ZnCo4Sc (F-43m), neutral cobalt antisite on the scandium site, 24-atom supercell, elemental reference states by HSE06 (remark: doubtful: it includes the strain energy of another functional's geometry) → E_form 0.9 eV
CdSnSb2, (110) film, about 14 Å thick, with P for the outermost Sb by PBEsol → ⟨dNN⟩ 2.704 Å, distance between the outermost atomic planes 11.74 Å, nearest-neighbor distance between a substituted site and the rest of the film 2.456 Å
Cu2ZnSnS4 (I-4), Ru substituting for Zn, 1 in 5 by r²SCAN → unit cell dimension a 5.433 Å, c lattice constant 10.73 Å, mean dopant-site bond length (CN = 4) 2.313 Å, per-atom volume change ΔV/V0 -0.106 %
PtAu4Ag4 (I4/mmm) by PBEsol → volume per atom 17 Å³/atom